Simulation summary

Task: estimate the PBEsol0 result for the neutral S self-interstitial (S_i) in NaAuS2O8 in P2_1/c, no. 14 (48-atom simulation cell) (remark: doubtful).
Answer: theoretical largest eigenvalue gap in the neighborhood of the Fermi level 2.654 eV

Task: estimate the WC result for Cs3As2Cl9 in P-3m1, no. 164.
Answer: theoretical largest eigenvalue gap in the neighborhood of the Fermi level 2.538 eV and theoretical electronic gap between occupied and empty levels 2.538 eV

Q: What does HSE12s give for La4LuScO9 in Cm?
A: The theoretical largest eigenvalue gap in the neighborhood of the Fermi level is 5.399 eV and the theoretical electronic gap between occupied and empty levels is 5.399 eV.

Q: What does hybrid DFT (HSE06) give for rhombohedral barium bismuthate in R-3, no. 148?
A: The theoretical largest eigenvalue gap in the neighborhood of the Fermi level is 0.763 eV and the theoretical electronic gap between occupied and empty levels is 0.763 eV.